According to r²SCAN, the (110) surface of Cs2NaTiF6 (Fm-3m) (6.2 Å film) has an electron affinity of 1.54 eV. At the HSE06 level, Ge(C) (site 3 of 3) in Zr2Ta3C5 (C2/m) (1 in 15) shows a DOS near EF (about ±0.4 eV) of 0.229 states/eV per atom. At the revM11 level, RbNaHg2Br6 (R-3) shows a calculated largest energy gap near the Fermi level of 7.682 eV and a calculated electronic gap between occupied and empty levels of 7.682 eV. At the r²SCAN level, a (11-20)-oriented film of LiZrSe2 (about 11 Å thick, with Te for the outermost Se) shows a work function φ of 4.46 eV. At the HSE06 level, ordered Mg0.2Cd0.8S (Cm) shows a calculated largest energy gap near the Fermi level of 2.383 eV and a calculated electronic gap between occupied and empty levels of 2.383 eV. At the SCAN+rVV10 level, S(N) (3-fold site) in SrN6 (Fddd) (1 in 36) shows a calculated largest energy gap near the Fermi level of 1.632 eV and a calculated electronic gap between occupied and empty levels of 1.632 eV. According to SOGGA, the (010) surface of IrPTe (Pmn21) (9.8 Å film) has a work function φ of 4.75 eV. According to PBEsol, a neutral Pd vacancy (site 1 of 5) in VCrPd14 (P4/mmm) (32-atom cell) has a DOS near EF (about ±0.4 eV) of 1.264 states/eV per atom, a spin polarization near the Fermi level of 8.97 %, a net μ_spin per cell of 4.879 Bohr magnetons and a largest local magnetic moment (spin contribution) of 2.734 Bohr magnetons.